First-principles data

With our DFT code (r²SCAN), we obtain for SnSe, doped with 10^19.08 cm⁻³ Na, grown at 310 °C with anion share 1 (remark: in holes, at the solubility limit) a log₁₀ of the upper limit on doping in cm⁻³ of 19.96.

With VASP (PBEsol with hybrid band edges), we obtain for GaAs, doped with 10^17 cm⁻³ Be, grown at 650 °C with anion share 0.4 and 10^−1 bar of hydrogen, annealed at 550 °C (remark: in holes, at the solubility limit) a log₁₀ of the upper limit on doping in cm⁻³ of 19.50.

With our DFT code (r²SCAN), we obtain for lithium-doped SnO with a dopant concentration of 10^19.6 cm⁻³, grown at 700 °C and anion share 1 (remark: in holes, at the solubility limit) a log₁₀ of the upper limit on doping in cm⁻³ of 20.23.

Calculations on CuGaSe2 grown at 950 °C (anion share 1, Cu share 1) with Be at a doping level of 10^16 cm⁻³ with VASP (PBEsol) (remark: in holes, at the solubility limit) yield a log₁₀ of the upper limit on doping in cm⁻³ of 21.08.

Calculations on 4H-SiC, doped with 10^17.8 cm⁻³ Al, grown at 1200 °C with anion share 1 with our DFT code (r²SCAN) (remark: in holes, at the solubility limit) yield a log₁₀ of the upper limit on doping in cm⁻³ of 18.59.

Calculations on SnS grown in a hydrogen ambient (10^−2 bar, 300 °C, anion share 1) with Na at a doping level of 10^18.5 cm⁻³ and given a post-growth anneal at 250 °C with our DFT code (r²SCAN) (remark: hydrogen from H2 or its compound with the anion, whichever gives it the lower chemical potential; in holes, at the solubility limit) yield a log₁₀ of the upper limit on doping in cm⁻³ of 20.09.

Calculations on germanium containing 10^20.5 gallium atoms per cm³ and grown at 900 °C with our DFT code (r²SCAN) (remark: in holes, at the solubility limit) yield a log₁₀ of the upper limit on doping in cm⁻³ of 20.94.

With our DFT code (r²SCAN), we obtain for GaSe:Be (25% GaS, [Be] = 10^17.5 cm⁻³, growth temperature 900 °C, anion share 1) (remark: in holes, at the solubility limit) a log₁₀ of the upper limit on doping in cm⁻³ of 16.52.

With VASP (PBEsol with hybrid band edges), we obtain for ZnTe:P (5% CdTe, [P] = 10^19.35 cm⁻³, growth temperature 1000 °C, anion share 0.2) (remark: in holes, at the solubility limit) a log₁₀ of the upper limit on doping in cm⁻³ of 19.33.

Calculations on MoS2, doped with 10^18.3 cm⁻³ Nb, grown at 480 °C with anion share 0 with our DFT code (r²SCAN) (remark: in holes, at the solubility limit) yield a log₁₀ of the upper limit on doping in cm⁻³ of 18.90.

With VASP (PBEsol with hybrid band edges), we obtain for CuInSe2 grown at 600 °C (anion share 0.4, Cu share 0.8) with Zn at a doping level of 10^17.2 cm⁻³ (remark: in holes, at the solubility limit) a log₁₀ of the upper limit on doping in cm⁻³ of 3.535.

Calculations on Si_(1−x)Ge_x (x = 25%) doped with 10^20.44 cm⁻³ Ga and grown at 900 °C with our DFT code (r²SCAN) (remark: in holes, at the solubility limit) yield a log₁₀ of the upper limit on doping in cm⁻³ of 20.44.

With VASP (PBEsol with hybrid band edges), we obtain for BAs grown in a hydrogen ambient (10^−1 bar, 900 °C, anion share 0.5) with Be at a doping level of 10^18.85 cm⁻³ and given a post-growth anneal at 700 °C (remark: in holes, at the solubility limit) a log₁₀ of the upper limit on doping in cm⁻³ of 19.22.

With our DFT code (r²SCAN), we obtain for GaAs, doped with 10^19.5 cm⁻³ Zn, grown at 500 °C with anion share 0.2 and 10^−1 bar of hydrogen, annealed at 400 °C (remark: in holes, at the solubility limit) a log₁₀ of the upper limit on doping in cm⁻³ of 19.62.

With our DFT code (r²SCAN), we obtain for WS2, doped with 10^20.6 cm⁻³ Ta, grown at 1100 °C with anion share 0.8 (remark: in holes, at the solubility limit) a log₁₀ of the upper limit on doping in cm⁻³ of 20.82.

Calculations on BP grown in a hydrogen ambient (10^−1 bar, 1100 °C, anion share 0.5) with Be at a doping level of 10^19.6 cm⁻³ and given a post-growth anneal at 700 °C with HSE (25% exact exchange, 33% in cubic BN) defect energies in mass action (remark: in holes, at the solubility limit) yield a log₁₀ of the upper limit on doping in cm⁻³ of 18.47.